Calculated properties

HfZr2TiSi4 (Pm), +2% biaxial strain in the (001) plane by PET-OMat-S (machine-learned potential) => strain energy 10.53 meV per atom, average in-plane normal stress (+ tensile, − compressive) 4.881 GPa
Zn2PI (P3m1) by PBE0 => calculated smallest valence-to-conduction band gap at the same k-point 2.276 eV
MnP-type PdSi (Pnma), +2.4% biaxial strain in the (010) plane, other dimensions held by PBE => DOS within ~0.2 eV of E_F 0.289 states/eV per atom
Ti3HfC3N (R3m), -0.5% biaxial strain in the (0001) plane by LDA => DOS within ~0.2 eV of E_F 0.180 states/eV per atom